At the DFT-LDA level, Ag2CoGeSe4 (Pmn21) (spins up-up-down-down) (remark: doubtful: this method may have relaxed the cell to another structure than the given one) shows a density of states N(E) averaged over approximately EF ± 0.4 eV of 0.579 states/eV per atom, a maximum local spin moment of 1.547 μB and a ΔE with respect to the parallel-spin start of -25.89 meV per Co atom.
At the DFT (r2SCAN) level, HfPt6Ag (Cmmm) (Cmmm order) shows a density of states N(E) averaged over approximately EF ± 0.4 eV of 0.771 states/eV per atom and a total energy with respect to the P4/mmm-ordered phase of 32.52 meV atom⁻¹.
At the rev-vdW-DF2 level, HfTa2Pt2S10 (No. 12) shows a density of states N(E) averaged over approximately EF ± 0.4 eV of 0.288 states/eV per atom.
According to PBEsol+SOC, PdNi (Cmcm) (spins ferromagnetic) has a density of states N(E) averaged over approximately EF ± 0.4 eV of 1.607 states/eV per atom, a maximum local spin moment of 0.804 μB and a largest absolute orbital contribution to an atom's magnetic moment of 0.079 μB.